RPBE//rev-vdW-DF2 predicts that the reaction HfH(NH)F* → HfHF* + NH* on Hf/N-terminated HfN(100) (remark: this method puts whole depositions too far uphill) has a reaction energy for separately adsorbed reactants and products of 1.86 eV.

rev-vdW-DF2 predicts that SiH3 adsorbed on Ru/Si-terminated CsCl-type RuSi(110) precovered with 3.1 PF3 per nm² (slab cell with a surface area of 0.97 nm²) has a minimum bond length from adsorbed-species silicon to surface ruthenium of 2.42 Å, a minimum bond length from adsorbed-species hydrogen to surface ruthenium of 1.76 Å and a longest Si-H bond length in the adsorbate of 1.71 Å.

rev-vdW-DF2 predicts that an ordered monolayer of the thiol C7H8S (R-SH → RS* + H*, R = benzyl, H* on a surface anion) on adsorbate-free rutile-type SnO2(110) (remark: this kind of calculation missed its lab check; sensitive to the slab's thickness) has a packing density with the lowest energy per molecule among 2.33, 3.11 and 4.66 of 2.33 molecules/nm².

DD-r²SCAN gives H_i–Mg_Hf in HZO in Pc (M_tot = 1 μ_B at q = 0, M_tot = 0 μ_B at q = -1, metastable state at q = -1) (remark: one charge is never the lowest (negative U); from an extrapolated curve; such barriers missed their lab check, and real ones can be far lower) an electron capture barrier from Marcus theory (initial charge state 0) of 2.13 eV.

r²SCAN+rVV10 with PBEsol's Born charges and ε∞ predicts that a (001)-oriented rock-salt MgO/ZnO superlattice (1/1 cation-plane period, relaxed to zero stress, P4/mmm symmetry, pseudocubic axes a ≤ b, monodomain at 0 K with the strain fixed) (remark: not checked against measurements; r2SCAN+rVV10 misses the rise in permittivity seen in real (Be,Mg)O films) has an orientationally averaged static dielectric constant of 14.9, a static permittivity ε⊥ perpendicular to the layers of 14.4, a static k-value in the a direction of 15.1, a static dielectric constant along b of 15.1 and a static permittivity εc of 14.4.

r²SCAN with HSE06 band edges predicts that Co_Zn in zinc-blende ZnS in F-43m (dopant-favourable growth limit, (Δμ_Co, Δμ_Zn) = (-0.32, -1.23) eV with respect to the elements) (remark: the defect may not keep this charge in a larger cell; not checked against measurements) has a defect formation energy of the +1 charge state for EF at the valence band edge of 0.24 eV.

r²SCAN-D4/SMD//B3LYP-D4 predicts that aqueous-phase scission of the silicon–germanium bond in Si(GeH3)(OH)2-GeH3 (a molecular model for SiGe) by the HF2⁻ ion (explicit solvation by 4 further H2O, 1 mol dm⁻³ etchant, by an associative mechanism) (remark: this method missed its lab check; ωB97M-V's barriers for Ge and SiGe are far above those from measured etch rates) has a ΔG‡ at 25 °C (maximum rise in G from the reactants or any prior minimum) of 36.8 kJ/mol and a decadic logarithm of the Eyring–Polanyi rate per bond in s⁻¹ at 25 °C with etchant at 1 mol dm⁻³ of 6.3.

DFT (PBEsol) predicts that Na_1 on Ti(0001) (remark: the program warned about an electronic state) has an adatom–Ti bond length (shortest) at the lowest-barrier diffusion transition state of 3.15 Å, a height h at the TS of the most favorable hop, above the top atom of the clean surface of 2.75 Å and a size of the adatom's Hirshfeld spin moment at the activated state of the easiest hop of 0.01 μ_B.

PBEsol on HSE06 geometries gives O_i–Ti_Hf in m-hafnium oxide (charge +1, spin 1/2, about C1 symmetry, nucleus: O with 3 Hf at 2.04 to 2.13 Å and 1 O at 2.33 Å, 2.33 Å from the atom with the most spin) a ¹⁷O hyperfine coupling (Axx + Ayy + Azz)/3 of -16.3 MHz, an anisotropic ¹⁷O hyperfine coupling constant b (A∥ = a + 2b) of -15.9 MHz, a ¹⁷O nuclear quadrupole coupling e²Qq/h of 0.97 MHz and a Voronoi atomic spin population ρ of 0.098 electrons.

LDA on rescaled PBEsol geometries gives the [3-31] step on the (110) surface of molybdenum disilicide (C11b, (1×1), step height one layer) (remark: the same calculation in r2SCAN+rVV10 missed its lab check) a formation energy per unit step length extrapolated to the non-interacting step limit from terrace widths between 3.4 and 10.2 Å of 145.6 meV/Å.

LAK on r²SCAN geometries gives an O atom (bonded to 2 Ga and 1 Zn at 1.84 to 1.97 Å) (the higher in coupling of 2 such) in amorphous Ga-Zn oxide (Ga:Zn = 2:1) (defect-free, quenched sample 6) (remark: such values missed their lab check; a learned potential made the glass) a ¹⁷O quadrupolar coupling constant C_Q of 5.06 MHz.

r2SCAN meta-GGA predicts that an O atom (bonded to 3 In; 3.78 Å from the defect) at interstitial H (charge +1; as a hydroxyl; nearest metals In at 2.4 Å, In at 2.6 Å, Zn at 2.8 Å, In at 2.8 Å and In at 2.8 Å) in a-InZnO (In:Zn = 5:1) (remark: not checked against measurements; a learned potential made the glass; without the cell's charged background, about 0.2 eV higher per unit of positive charge; with the core hole its sign may differ) has an initial-state ΔBE(O 1s) vs. the O mean in the defect-free film of 0.04 eV and an initial-state O 1s core-level binding energy shift relative to the same atom in the defect-free structure of 0.27 eV.

r2SCAN meta-GGA gives I_i in tantalum nitride in P-62m (another low site, I takes a site of N and pushes that atom out, I next to 5 Ta and 5 N, host Ta/N displaced off the lattice sites, 0.41 Å from the nearest ideal N site) a q_Bader(I) of -0.59 e and a Bader atomic volume of iodine of 19.6 Å³.

r²SCAN+rVV10//rev-vdW-DF2 gives the reaction Co(acac)3* → Co(CH3C(O)CHC(CH2)O)(acac)2* + H* on Si-terminated CoSi2(111) precovered with 4.0 I per nm² (1.49 nm² cell, acac: acetylacetonate) (remark: the same calculation in rev-vdW-DF2 missed its lab check on clean surfaces' barriers) a transition-state energy relative to the adsorbed reactant of 1.62 eV and an ETS relative to the gas-phase reactant of 0.49 eV.

HISS gives V_Ge in alpha-quartz germanium dioxide in P3121 (M_tot = 1 μ_B at q = -1, M_tot = 0 μ_B at q = -2, metastable state at q = -1) (remark: one charge is never the lowest (negative U)) a generalized coordinate change ΔQ, charge states -1/-2 of 7.59 amu^½ Å and a maximum ionic displacement between the -1 and -2 charge states of 1.07 Å.

r2SCAN meta-GGA gives S_O in α-gallium oxide in R-3c (zero net charge) a S off-site displacement Δr of 0.09 Å.